First-principles data

crystal, symmetry, case, method, remark, result
Sr6S5Se, C2/m, biaxially strained by +2.25% in the (001) plane, r2SCAN, without LO-TO splitting, top optical phonon 231 cm-1
CaZnP, C2/m, +3% uniaxial strain parallel to [010], r²SCAN+rVV10, -, calculated smallest direct gap 0.969 eV
Co2GaGe2, P-3m1, -, r2SCAN, -, "resistivity times mean free path, ρλ (along c) 28.31 10⁻¹⁶ Ω m²"
HfSn2Te6, P-3m1, biaxially strained by +1% in the (0001) plane, r²SCAN+SOC, -, calculated band gap 0.00 eV